According to Boltzmann equation in r²SCAN, AlSiAs (R3m) has a r2SCAN BTE coherent share of κ$_{lat}$ at room temperature of 0.09 %, a κ$_{L}$,max/κ$_{L}$,min at room temperature (r2SCAN, BTE) of 1.63, a lowest directional κ$_{L}$ at room temperature (r2SCAN, phonon BTE) of 42.70 W m⁻¹ K⁻¹, a mean relative spectral width of the phonon modes at room temperature from Boltzmann transport theory at the r²SCAN level of 0.32 % and an isotropic average of the lattice thermal conductivity at room temperature at the r2SCAN level of 60.56 W m⁻¹ K⁻¹.

According to r2SCAN, Cu2GeTe2Se (Cc) has a density ρ of 5.90 g cm⁻³, a formation energy ΔE$_{cp}$ relative to the most competing phases of 38 meV/atom and an E$_{coh}$ of 3.27 eV atom⁻¹.

At the r²SCAN+rVV10 level, tetragonal Ba$_{8}$HfTi$_{7}$O$_{24}$ (I4mm, No. 107) shows a formation enthalpy of -3.51 eV atom⁻¹.

According to r²SCAN+rVV10, hexagonal Hf$_{6}$RePb$_{2}$ (P-62m, No. 189) has an energy width of the hyperbolic regime of 0.00 eV, a metric chroma (C*) of 2, a CIE 1976 lightness (L*) of 75, a CIE a* of 2, a CIELAB yellow-blue coordinate b* of 0.0 and a smallest eigenvalue of the plasma frequency tensor of 2.20 eV.

According to r2SCAN, the (100) surface of Zr5Ge4 (P41212) has a surface formation energy of 1.79 J/m².

According to r2SCAN, cubic ordered Hf$_{0.25}$Ti$_{0.75}$C (Pm-3m, No. 221) has an energy width of the hyperbolic regime of 0.00 eV, a metric chroma (C*) of 1, a CIE 1976 lightness (L*) of 74, a CIE a* of 0.00, a CIELAB yellow-blue coordinate b* of 1 and a smallest eigenvalue of the plasma frequency tensor of 3.43 eV.

According to HSEsol, orthorhombic CsEr$_{2}$Ag$_{3}$Te$_{5}$ (Cmcm, No. 63) (remark: 4f moments left out) has a magnetic moment of 0.00 μB/atom.

At the r²SCAN+rVV10 level, monoclinic Cu$_{2}$GeTeS$_{2}$ (Cc, No. 9) shows a magnetic moment of 0.00 μB/atom.

At the Boltzmann equation in the hybrid HSE06 level, cubic Zr$_{3}$Al$_{2}$N (P4$_{1}$32, No. 213) (remark: without scattering by electrons or spins, k-mesh untested; metallic, and in good metals electrons carry most of the heat; the lattice part leaves out scattering by electrons, so may be too high) shows a highest-to-lowest directional ratio of lattice thermal conductivity κ$_{l}$ at room temperature obtained by solving the BTE with HSE06 of 1.00, a phonon thermal conductivity κ$_{ph}$ in the direction where it is lowest, from the Boltzmann equation with HSE06 at room temperature of 8.31 W m⁻¹ K⁻¹ and an average lattice thermal conductivity at room temperature (HSE06) of 8.31 W m⁻¹ K⁻¹.

According to vdW-DF-cx, Th4Os2Br3 (P-3m1) has a theoretical band gap of 0.00 eV.

According to DD-r²SCANH with spin-orbit coupling, tetragonal RbLaSi(CN$_{2}$)$_{4}$ (I-4, No. 82) has a theoretical band gap of 7.39 eV.

According to Eliashberg theory (on r²SCAN's linear response, with PBEsol's spin-orbit correction), cubic Ta$_{2}$Ru$_{6}$B (Fm-3m, No. 225) has an electronic heat capacity coefficient calculated with r2SCAN, after any correction for spin-orbit interaction of 18.43 mJ/(mol K²), a T$_{c}$ (anisotropic Eliashberg, r2SCAN, any SOC correction included) of 1.0 K, an electron-phonon coupling strength from r²SCAN with any correction for spin-orbit interaction of 0.41, a r2SCAN-based isotropic Migdal–Eliashberg critical temperature corrected for spin-orbit interaction where applicable of 0.5 K, a clean-limit λ$_{L}$ (r2SCAN, SOC-corrected where applicable) of 50 nm and a r2SCAN superconducting coherence length in the clean limit, including any spin-orbit correction of 819 nm.

According to r2SCAN, rhombohedral AlGeTe (R-3m, No. 166) has an electronic contribution to the dielectric constant from r2SCAN of 8.97.

According to Meep, on r²SCAN, rhombohedral Y$_{2}$AsS (R-3m, No. 166) has a WGP ER (λ = 365 nm) of 16.5 dB and a wire-grid polarizer transmittance at 365 nm of 71 %.

At the AMSET without the carriers' screening of phonons (r²SCAN's bands fitted to HSE06's, with spin-orbit coupling) level, tetragonal ordered Ga$_{0.5}$Al$_{0.5}$Sb (P-4m2, No. 115) shows a S (AMSET, n$_{e}$ = 10¹⁹ cm⁻³, T = 900 K) of -286 μV/K and a 1/τ$_{POP}$ (electrons, pure crystal, 900 K) of 18.4 per ps.

At the r²SCAN+rVV10 level, SbTeSe3 (P-1) shows a density ρ of 5.72 g cm⁻³, a formation energy ΔE$_{cp}$ relative to the most competing phases of 55 meV/atom and an E$_{coh}$ of 2.78 eV atom⁻¹.

According to HSE06, tetragonal GaVO$_{4}$ (I-4, No. 82) has a theoretical smallest direct band-gap energy E$_{g}$,dir of 5.10 eV and a theoretical E$_{gap}$ with SO coupling of 4.93 eV.

According to r2SCAN, tetragonal Fe$_{4}$Ni$_{5}$(1 0 9) (I4/mmm, No. 139) has a workfunction of 4.91 eV.

According to Boltzmann equation in r²SCAN, with Ga's mass set to 27, trigonal GaSiO$_{3}$ (P-31m, No. 162) (temperature: 300, mass of: Ga, mass: 27.0) has an average lattice thermal conductivity at room temperature (BTE, r2SCAN) with the atomic mass of one element changed of 64.60 W m⁻¹ K⁻¹, a largest eigenvalue of κ$_{lat}$ (r2SCAN, phonon BTE, T = 300 K, one element's mass altered) of 79.64 W m⁻¹ K⁻¹, a lattice thermal conductivity along the least conductive direction at room temperature (BTE, r2SCAN, one element's atomic mass modified) of 34.52 W m⁻¹ K⁻¹, a κ$_{lat}$ anisotropy ratio (max/min) at room temperature from the r2SCAN phonon BTE with mass substitution on a single element of 2.31, an isotopically pure average lattice thermal conductivity at room temperature (r2SCAN, BTE, one element's mass changed) of 65.17 W m⁻¹ K⁻¹ and a mean relative phonon linewidth at room temperature (BTE, r2SCAN, one element's mass changed) of 0.60 %.

According to strained cells' levels (r²SCAN, without spin-orbit coupling), trigonal CsKAg$_{2}$Te$_{2}$ (P-3m1, No. 164) (temperature: 300, bands: hse06, carriers: holes, doping: 19) has a deformation potential constant for holes of 3.4 eV.

At the r2SCAN level, B2 PdCu (Pm-3m, No. 221) shows an energy width of the hyperbolic regime of 0.00 eV, a metric chroma (C*) of 3, a CIE 1976 lightness (L*) of 82, a CIE a* of 1, a CIELAB yellow-blue coordinate b* of 3 and a smallest eigenvalue of the plasma frequency tensor of 6.04 eV.

At the r2SCAN level, orthorhombic LaYAu$_{2}$ (Amm2, No. 38) shows a magnetic moment of 0.00 μB/atom.

When ScC (Fm-3m) is measured, the band gap is 0 eV (a metal, no gap). At the r2SCAN level, tetragonal ScC (I4/mmm, No. 139) shows a theoretical band gap of 0.00 eV.

According to r2SCAN, orthorhombic Y$_{2}$AlGe$_{3}$(1 0 1) (Pnma, No. 62) has a surface formation energy of 0.87 J/m².